Simulation summary

compound	symmetry	system	functional	remark	result	measured
titanium(IV) oxide	I-4	using the GeO2 cell parameters	PBEsol	-	mean distance to the closest neighbouring atom 1.790 Å; average distance from the Ti site to its 4 nearest neighbors 1.796 Å	-
strontium titanium oxide	P2_1/m	-	PBEsol	-	G_VRH 33.61 GPa; VRH-averaged elastic modulus E 88.35 GPa; polycrystalline Poisson's ratio ν (Hill average) 0.314; polycrystalline longitudinal sound velocity 5.743 km s⁻¹; aggregate shear-wave velocity VS 2.988 km s⁻¹	SrTiO3 (Pm-3m): Young's modulus = 267 GPa, Poisson's ratio = 0.236; SrTiO3 (perovskite, Pm-3m): longitudinal speed of sound = 8.03 km/s (isotropic aggregate), transverse speed of sound = 4.778 km/s (298 K, Hill average of single-crystal elastic constants, ultrasonic pulse); SrTiO3 (perovskite, cubic, Pm-3m): shear modulus = 116.78 GPa (298 K, Hill average of single-crystal constants, ultrasonic pulse)
Mg2ZnNi	P4/mmm	-	PBEsol	doubtful	average vF 7.688 10⁵ m/s	-
Si2Te3S	Cm	-	r2SCAN+D3(BJ)	-	average volume per atom 33 A^3/atom	-